{"formula": "clean Ru(0001)", "case": "reaction NiCp2 → C10H9Ni* + H* (by C-H scission; NiCp2 = bis(cyclopentadienyl)nickel), A = 1.01 nm², P = 10 Pa", "xc": "transition-state theory on rev-vdW-DF2//r2SCAN+rVV10", "remark": "this method missed its lab check on sticking probabilities; crowded by its periodic images", "log10 of the back-reaction rate constant in s⁻¹ at 250 °C": 6.9, "base-10 logarithm of the reactive sticking coefficient, 250 °C": 0.0}
{"formula": "amorphous InGaZnO4 with a low mass density of 5.24 g cm⁻³", "case": "O atom (bonded to 1 In and 2 Ga at 1.87 to 2.20 Å), undefected host, quenched structure no. 7", "xc": "LAK on r2SCAN geometries", "remark": "such values missed their lab check; a learned potential made the glass", "electric quadrupole coupling constant C_Q of the O-17 nucleus [MHz]": 2.98}
{"formula": "H-covered Si(001)-2×1", "case": "band of the antisymmetric B-H stretch of BH2 bonded to Ge and Si (one mode per cell) at the reacting site after the step BH3(g) + H* → BH2* + H2(g) (at a surface Ge atom next to Si), 2.4 nm² cell", "xc": "DFT (PBEsol)", "remark": "the product may have lower forms", "vibrational frequency in the harmonic approximation [1/cm]": 2584}
{"formula": "tetragonal lead(II) titanate", "case": "Si at the Ti position, chemical potentials referenced to the elemental phases", "xc": "hybrid DFT (HSE06)", "remark": "a hybrid suits this metal reservoir poorly; not checked against measurements", "formation energy with the Fermi level at midgap [eV]": 2.42, "lowest-formation-energy charge state at midgap [e]": 0.00, "E_form at the VBM (q = 0) [eV]": 2.42}